{"compound": "Ga dangling bond back-bonded to three As atoms near the Al2O3/In0.5Ga0.5As(110) interface", "system": "1.2 Å into the In0.5Ga0.5As from interface 1, the upper (110) face of In0.5Ga0.5As against Al2O3, total charge -1, reaction: Ga-H + H in a bond of the channel → bare Ga + H2", "method": "HISS", "remark": "one path at one site in one model; the atom ends bonded to another, not bare; the bonds that change differ from those named; not checked against measurements", "energy of the final state relative to the neutral dangling bond alone, H2 in the gas and an electron at the conduction edge of In0.5Ga0.5As [eV]": 0.42}